Calculated properties

Pd2CuAl in I4/mmm, (112) surface | r²SCAN | vacuum work function: 4.80 eV
Sc5Te4Se4 in P-1, (001) surface | r2SCAN+rVV10 | vacuum work function: 6.83 eV
NiSi2 in Fm-3m, (311) surface, no spin | PBEsol | vacuum work function: 4.95 eV [experimental value: NiSi2 (Fm-3m): work function = 5.03 eV]
orthorhombic RuNiMo<sub>2</sub>(211) surface in Pmmn, no spin | r²SCAN | vacuum work function: 4.63 eV